orthorhombic zirconium oxide ZrO2 (space group Pca2_1, #29), (0 1 0) surface, 5.1 Å thick film / HSE06@PBE / E_vac − E_VBM: 8.4 eV
Li4Ga2AlInO8 (space group C2) / AM05 (remark: doubtful: it includes the strain energy of another functional's geometry) / mixing enthalpy with respect to C2221 Li2GaAlO4 and C2221 Li2GaInO4: 7.961 meV atom⁻¹
trigonal WSeTe (space group P-3m1, #164), free-standing 2D crystal, number of layers: 3 / HSE06@PBE / calculated bandgap: 1.2 eV
rhombohedral indium gallium aluminum oxide In2GaAlO6 (space group R3, #146) / SCAN / calculated largest energy gap near the Fermi level: 2.482 eV / calculated energy gap between occupied and unoccupied states: 2.482 eV